HSE06 run on C4 N3 O1 Ti8 in R-3m, Cl dopant on a C site (site 1 of 2), substituted fraction x = 1/8 finished: density of electronic states g(E) within roughly 0.4 eV on either side of the Fermi level = 0.271 states/eV per atom
PBEsol run on Ag7 Sn1 in Fm-3m, neutral Ag-on-Sn antisite, 32-atom host supercell (remark: doubtful) finished: density of electronic states g(E) within roughly 0.4 eV on either side of the Fermi level = 0.268 states/eV per atom
vdW-DF-cx run on Au3 Sb2 in Ibam, P dopant on a Sb site, 12.5% P substitution finished: density of electronic states g(E) within roughly 0.4 eV on either side of the Fermi level = 0.410 states/eV per atom
HISS run on Al1 Ru4 Ta3 in P4/mmm, Ge dopant on an Al site, substituted fraction x = 1/4 finished: density of electronic states g(E) within roughly 0.4 eV on either side of the Fermi level = 0.305 states/eV per atom
r2SCAN run on Ga19 Mn4 Zn1 in Cm finished: density of electronic states g(E) within roughly 0.4 eV on either side of the Fermi level = 0.446 states/eV per atom, spin polarization near the Fermi level = -42.90 %, maximum local spin moment = 2.970 μB
mBEEF run on As1 Ni1 Zn1 in F-43m, neutral As-on-Ni antisite, 24-atom host supercell finished: density of electronic states g(E) within roughly 0.4 eV on either side of the Fermi level = 0.336 states/eV per atom
r2SCAN+D3(BJ)-ATM run on 1T-TaS2 in P-3m1, Zr substituting for Ta, 25% Zr finished: density of electronic states g(E) within roughly 0.4 eV on either side of the Fermi level = 0.431 states/eV per atom
r2SCAN+rVV10 run on Cu3 Sr5 in Fmmm, Pd dopant on a Cu site (8-fold site), substituted fraction x = 1/12 finished: density of electronic states g(E) within roughly 0.4 eV on either side of the Fermi level = 0.641 states/eV per atom
r2SCAN+rVV10+SOC run on Cu2 Ir1 Mg3 in P-3m1, neutral Mg vacancy (next to 7 Cu, 1 Ir and 6 Mg), 48-atom host supercell finished: density of electronic states g(E) within roughly 0.4 eV on either side of the Fermi level = 0.313 states/eV per atom
r2SCAN+rVV10 run on Co3 Nb1 Ni3 W1 in Amm2 finished: density of electronic states g(E) within roughly 0.4 eV on either side of the Fermi level = 0.689 states/eV per atom
LDA run on Co1 Ni4 Pt3 in P4/mmm finished: density of electronic states g(E) within roughly 0.4 eV on either side of the Fermi level = 1.534 states/eV per atom, spin polarization near the Fermi level = -34.66 %, maximum local spin moment = 1.738 μB
HSE12 run on iron disilicide in P4/mmm finished: density of electronic states g(E) within roughly 0.4 eV on either side of the Fermi level = 0.247 states/eV per atom
HSE06 run on Mo15 Ta1 in Pm-3m, Nb dopant on a Mo site (site 2 of 4), substituted fraction x = 1/30 finished: density of electronic states g(E) within roughly 0.4 eV on either side of the Fermi level = 0.406 states/eV per atom
r2SCAN run on iron monoboride in Cmcm, Co dopant on a Fe site, substituted fraction x = 1/12 finished: density of electronic states g(E) within roughly 0.4 eV on either side of the Fermi level = 0.485 states/eV per atom, spin polarization near the Fermi level = -48.34 %, net spin magnetisation per cell = 21.91 μB, maximum local spin moment = 2.131 μB
PBEsol run on Ge2 La3 Pt4 in C2/m, neutral La vacancy (site 1 of 2), 27-atom host supercell (remark: doubtful: the cell's symmetry or starting geometry may have kept it from a lower structure) finished: density of electronic states g(E) within roughly 0.4 eV on either side of the Fermi level = 0.664 states/eV per atom
LDA run on Al4 Sc1 Ta1 in F-43m, neutral Ta vacancy, 24-atom host supercell (remark: doubtful) finished: density of electronic states g(E) within roughly 0.4 eV on either side of the Fermi level = 0.310 states/eV per atom
SCAN+rVV10 run on D019 MoIr3, Si dopant on an Ir site, substituted fraction x = 1/18 finished: density of electronic states g(E) within roughly 0.4 eV on either side of the Fermi level = 0.613 states/eV per atom
r2SCAN run on PdPtGe in P63mc finished: density of electronic states g(E) within roughly 0.4 eV on either side of the Fermi level = 0.318 states/eV per atom
PBEsol run on Nb6Mo5Pt in C2/m, neutral Mo-on-Nb antisite (next to 6 Mo, 6 Nb and 2 Pt), 24-atom cell finished: density of electronic states g(E) within roughly 0.4 eV on either side of the Fermi level = 0.627 states/eV per atom
HSE06 run on YNbN2 in P63/mmc, Zr substituting for Nb, 1 in 8 finished: density of electronic states g(E) within roughly 0.4 eV on either side of the Fermi level = 0.103 states/eV per atom
vdW-DF3-opt2 run on Ge2 Pt1 Ta2 in C2/m finished: density of electronic states g(E) within roughly 0.4 eV on either side of the Fermi level = 0.379 states/eV per atom
SG4 run on Ag1 Mg2 Ni1 in P4/mmm, Zn dopant on an Ag site, substituted fraction x = 1/8 finished: density of electronic states g(E) within roughly 0.4 eV on either side of the Fermi level = 0.422 states/eV per atom
r2SCAN+rVV10 run on Pd2Ni12Ge7 in P-6 finished: density of electronic states g(E) within roughly 0.4 eV on either side of the Fermi level = 0.422 states/eV per atom
r2SCAN run on Au3 Ba1 Si1 in C2/m, La dopant on a Ba site, substituted fraction x = 1/6 finished: density of electronic states g(E) within roughly 0.4 eV on either side of the Fermi level = 0.418 states/eV per atom
HSE06 run on N3 Ti5 V1 in Cmmm (remark: doubtful: a missing or small moment may come from starting with too little spin, or none) finished: density of electronic states g(E) within roughly 0.4 eV on either side of the Fermi level = 0.392 states/eV per atom
PBEsol run on Ca2 Ga1 Pd3 in R-3m, neutral Ga vacancy, 24-atom host supercell finished: density of electronic states g(E) within roughly 0.4 eV on either side of the Fermi level = 0.368 states/eV per atom
PBEsol run on Ga2 Hf2 Ti1 in P4/mbm, Pb dopant on a Ga site, substituted fraction x = 1/12 finished: density of electronic states g(E) within roughly 0.4 eV on either side of the Fermi level = 0.988 states/eV per atom
r2SCAN run on Co1 Fe7 in Pmmm, neutral Fe vacancy (site 4 of 5), 32-atom host supercell finished: density of electronic states g(E) within roughly 0.4 eV on either side of the Fermi level = 0.630 states/eV per atom, spin polarization near the Fermi level = -57.20 %, net spin magnetisation per cell = 79.38 μB, maximum local spin moment = 2.945 μB
r2SCAN+rVV10 run on B2 VRu (remark: doubtful: a missing or small moment may come from starting with too little spin, or none) finished: density of electronic states g(E) within roughly 0.4 eV on either side of the Fermi level = 1.528 states/eV per atom
HSE12s run on Au1 In1 Sr1 in Pnma finished: density of electronic states g(E) within roughly 0.4 eV on either side of the Fermi level = 0.413 states/eV per atom
r2SCAN+rVV10 run on Co1 Ge2 Ni1 Zr2 in Pmc21 finished: density of electronic states g(E) within roughly 0.4 eV on either side of the Fermi level = 0.625 states/eV per atom
LDA run on Co4 Cu1 Ni2 in P3m1, Ag dopant on a Ni site (site 3 of 4), 25% Ag substitution finished: density of electronic states g(E) within roughly 0.4 eV on either side of the Fermi level = 1.082 states/eV per atom, spin polarization near the Fermi level = -46.77 %, net spin magnetisation per cell = 13.92 μB, maximum local spin moment = 1.591 μB